Simulation summary

When Mg₂GeSiP₄ in I4̄, no. 82 is calculated with r2SCAN+rVV10, the net magnetic moment μ is 0.00 μB/atom. When LiSr₂Mg₂GaN₄ in P2₁/m, no. 11 is calculated with HSE06, the calculated minimum direct energy gap is 2.99 eV and the calculated SOC-corrected band gap is 2.97 eV. We ran r2SCAN on the (1 0 0) face of MgCd₂O₃ (magnesium cadmium oxide) in Cmc2₁, no. 36 and found that its ionization potential is 6.01 eV. We ran r2SCAN on MoBe₂ intermetallic in Fd3̄m, no. 227 and found that its current spin polarisation (positive for majority spin) is 0.00 %, its ħω_p (minimum over directions) is 3.35 eV, its largest principal plasma frequency is 3.35 eV, its ρλ figure of merit is 25.3 10⁻¹⁶ Ω m², its ρλ along the best axis is 25.3 10⁻¹⁶ Ω m² and its resistivity–mean free path product along the least favorable axis is 25.3 10⁻¹⁶ Ω m². When Ni₇Pt₄ intermetallic in P1̄, no. 2 is calculated with r2SCAN, the net magnetic moment μ is 0.65 μB/atom. We ran r2SCAN on Si₄₁C₃₉ in Cm, no. 8 and found that its net magnetic moment μ is 0.00 μB/atom. When Li₃In₃GeTe₄Se₄ in P4̄, no. 81 is calculated with r2SCAN+rVV10, the compression modulus is 26 GPa. When Cu₂₉S₄ (copper sulfide) in P4mm, no. 99 is calculated with r2SCAN+rVV10, the mass density is 7.91 g/cm^3, the energy relative to the most stable decomposition products is 37 meV atom⁻¹, the atomization energy per atom is 4.04 eV/atom and the DOS at E_F is 0.37 per eV per atom. When Ra₂RuH₆ (radium ruthenium hydride) in Fm3̄m, no. 225 is calculated with r2SCAN+rVV10, the mass density is 6.73 g/cm^3, the energy relative to the most stable decomposition products is -228 meV atom⁻¹ and the atomization energy per atom is 3.28 eV/atom. We ran r2SCAN on Rb₄Si₁₁O₂₄ in P4̄, no. 81 and found that its net magnetic moment μ is 0.00 μB/atom. We ran r2SCAN on the (123̄2) face of Th₂Ni₁₁Zn₆ intermetallic in R3̄m, no. 166 (spin-unpolarized) and found that its surface energy γ is 1.72 J/m². We ran r2SCAN on the (0 0 1) face of La₃O₂(O₂)₃ in Cm, no. 8 and found that its surface energy γ is 0.20 J/m². We ran r2SCAN+U on Ba2NiPtO6 in P31m and found that its average volume per atom is 14.4 A^3/atom. We ran r2SCAN on the (011̄3) face of TbCuAuAs₂ (terbium copper gold arsenide) in P3m1, no. 156 and found that its surface energy γ is 0.55 J/m². When Cu on Mg's site in MgZnO2 in Pna21 is calculated with r2SCAN, against HSE06's band edges, the donor ionisation energy (E_C − E_D) is 2.55 eV, the deepest-level depth for Cu is 1.33 eV and the E_A − E_V is 3.27 eV. When CuGaW₂O₈ (copper gallium tungsten oxide) in C2/c, no. 15 is calculated with HSE06, the net magnetic moment μ is 0.00 μB/atom.